[LAK on r2SCAN geometries] low-density a-InGaZnO4 (ρ = 5.24 g/cm³), O atom (neighbours Ga at 1.77 Å (which has 4 O), Zn at 1.96 Å (4 O), Zn at 1.97 Å (4 O); 2.96 Å from the defect) at an O vacancy holding one H (charge +1; as H on metal; the missing O was bonded to 2 Ga and 1 Zn; nearest metals Ga at 1.8 Å, Zn at 2.0 Å, Ga at 2.7 Å, Zn at 3.1 Å and Zn at 3.6 Å) (remark: such values missed their lab check; a learned potential made the glass; the sign means little, as η is near 1): C_Q(¹⁷O) = -4.33 MHz, EFG asymmetry parameter η = 0.97